DFT results

D024 ZrPt3, (0001)-oriented surface, 20.8-Å-thick slab
functional: r2SCAN+D3(BJ)+SOC
work function: 5.02 eV

orthorhombic NiIn2 (No. 70), (010)-oriented surface, 11.7-Å-thick slab
functional: HSE12
work function: 3.98 eV

monoclinic HfAu5 (No. 12), (100)-oriented surface, 17.6-Å-thick slab
functional: PBEsol
work function: 5.09 eV

monoclinic Nb5V (No. 12), (110)-oriented surface, 6.1-Å-thick slab
functional: LDA
work function: 3.31 eV

tetragonal Ti2NbCo (No. 123), (110)-oriented surface, 4.2-Å-thick slab
functional: MVS
work function: 4.15 eV

monoclinic Sc5HfN6 (No. 12), (010)-oriented surface, 9.5-Å-thick slab
functional: HSE03
work function: 2.18 eV

orthorhombic CuTiGe (No. 62), (010)-oriented surface, 9.5-Å-thick slab
functional: PBEsol
work function: 4.46 eV

Ru3Pt2Ni (Cm), (010) surface, 6.8 Å film
functional: PBEsol
work function: 4.90 eV

full-Heusler MgPd2Sb, (110)-oriented surface, 11.4-Å-thick slab
functional: HSE06
work function: 4.32 eV

tetragonal AgCu5Zn4 (No. 123), (110)-oriented surface, 8.3-Å-thick slab
functional: PBEsol
remark: doubtful: the cells may differ in a second way, such as a distortion that only some of them made, so their differences needn't come from the stated change
work function: 4.60 eV

FeCoSi (Pnma), (010) surface, 5.6 Å film
functional: HISS
remark: doubtful
work function: 4.64 eV

orthorhombic V5Ge (No. 65), (100)-oriented surface, 10.3-Å-thick slab
functional: r2SCAN
work function: 4.90 eV

trigonal Mg7In2 (No. 162), (10-11)-oriented surface, 8.1-Å-thick slab
functional: WC
work function: 3.37 eV

Mg6Pt5Ag (P2/m), (001) surface, 6.8 Å film
functional: PBEsol
work function: 4.33 eV

Rh5Ni4 (I4/mmm), (001) surface, 3.6 Å film
functional: PBEsol
work function: 5.19 eV

tetragonal U2Pt2In (No. 136), (100)-oriented surface, 14.8-Å-thick slab
functional: r2SCAN
remark: doubtful
work function: 3.39 eV

Ca2Au6Sb, (10-10) slab, around 11 Å in thickness, indices relative to the ordered structure's axes, outermost Au exchanged for Ag
functional: HSE06
work function: 3.35 eV

hexagonal PdNi5 (No. 189), (10-10)-oriented surface, 15.1-Å-thick slab
functional: HSE12s
remark: doubtful
work function: 4.05 eV

tetragonal Zr2Co2Al (No. 127), (100)-oriented surface, 13.7-Å-thick slab
functional: LDA
work function: 3.79 eV

rhombohedral RuPt2Au (No. 166), (11-20)-oriented surface, 8.3-Å-thick slab
functional: r2SCAN
work function: 5.07 eV

BaSr8Ca4 (I4/m), (100) surface, 7.4 Å film
functional: PBEsol
work function: 2.61 eV

SrMg2Ag4, (100) slab, thickness ≈ 11 Å, indices referred to the ordered cell
functional: LDA
work function: 3.87 eV

orthorhombic MgNiSi (No. 62), (010)-oriented surface, 9.9-Å-thick slab
functional: r2SCAN
work function: 4.41 eV

orthorhombic Co4Pt3Ni (No. 71), (010)-oriented surface, 7.5-Å-thick slab
functional: PBEsol
work function: 5.18 eV

Ba5As2 (C2/c), (001) surface, 12.9 Å film
functional: MS1
work function: 2.32 eV

Sr2Cu, (110) slab, ca. 8 Å thick, outermost copper exchanged for gold
functional: r2SCAN
work function: 2.61 eV

tetragonal BaAuNiSn2 (No. 129), (100)-oriented surface, 7.0-Å-thick slab
functional: PBEsol
work function: 3.54 eV

monoclinic Zr2IrP (No. 11), (010)-oriented surface, 5.7-Å-thick slab
functional: PBEsol
work function: 3.74 eV

tetragonal BaYPt2 (No. 123), (110)-oriented surface, 10.1-Å-thick slab
functional: MS-PBEl
work function: 2.37 eV

tetragonal CoPtCuAl5 (No. 99), (110)-oriented surface, 6.0-Å-thick slab
functional: HSE12s
remark: doubtful
work function: 4.64 eV

tetragonal Nb6NiCu (No. 139), (100)-oriented surface, 4.6-Å-thick slab
functional: r2SCAN
work function: 4.37 eV

tetragonal Co4Ni5 (No. 139), (100)-oriented surface, 14.7-Å-thick slab
functional: r2SCAN+rVV10
work function: 4.60 eV